| formula | space group | case | functional | enthalpy of formation [eV atom⁻¹] | experimental value |
|---|---|---|---|---|---|
| olivine-type Cd2GeO4 | Pnma | - | HSE06 | -1.42 | - |
| SnTi8Ca7Te8O48 | P312, no. 149 | - | r2SCANh | -2.38 | - |
| ZnIr2Ca2 | Immm, no. 71 | - | PBEsol | -0.38 | - |
| Mg4NaP3 | R-3m, no. 166 | - | r²SCAN | -0.77 | - |
| Mg15GeSe8S8 | Fmm2, no. 42 | - | r2SCANh | -1.47 | - |
| BaSr8Hg7S16 | P-1 | - | HSEsol | -1.37 | - |
| Cr8Sc7SrTe8O48 | P-1, no. 2 | - | r2SCAN+U | -2.28 | - |
| V4Bi6CaO20 | P-1, no. 2 | - | r2SCAN+U | -2.07 | - |
| W7MoSe16 | P-6m2 | - | r2SCAN+rVV10 | -0.62 | - |
| CoScSi | Pnma, no. 62 | - | PBEsol | -0.91 | - |
| MoBa3O6 | R-3, no. 148 | - | r2SCAN+rVV10 | -2.81 | - |
| Zn17Th2 | R-3m, no. 166 | - | r²SCAN | -0.26 | - |
| InPt2Y2 | P4/mbm, no. 127 | - | r²SCAN | -1.19 | - |
| HfZr2O | Pnna | - | r²SCAN | -1.48 | - |
| AlGaN2 | P3m1, no. 156 | - | r2SCAN+rVV10 | -1.19 | - |
| TiMgDy2O6 | P21/c, no. 14 | - | r²SCAN | -3.62 | - |
| YAB (YAl3B4O12) | - | - | r²SCAN | -3.08 | - |
| anatase TiO2 | I41/amd | - | r2SCAN+U+rVV10 | -3.30 | formation enthalpy = -939.7 kJ/mol (anatase, 298 K) |
| SrIr2Ga3 | P6/mmm | - | r²SCAN | -0.48 | - |
| Ga32ZnBa7O56 | C2, no. 5 | no spin | r²SCAN | -2.23 | - |
| ZnCd4S5 | R3m, no. 160 | - | r²SCAN | -0.82 | - |
| NiCo3Sb3S5 | R3 | - | r²SCAN | -0.32 | - |
| cubic double perovskite IrYBa2O6 | - | - | r²SCAN | -2.63 | - |
| HfCuCsSe3 | Cmcm, no. 63 | - | r2SCAN+rVV10 | -1.32 | - |